| crystal | symmetry | method | product of resistivity and electron mean free path along the least favourable axis [×10⁻¹⁶ Ω m²] |
|---|---|---|---|
| intermetallic CaZnSn | Pnma | DFT-r2SCAN | 65.1 |
| intermetallic Mg<sub>2</sub>Pd<sub>3</sub>Sn<sub>3</sub> | P6<sub>3</sub>/mcm | DFT-r2SCAN | 16.2 |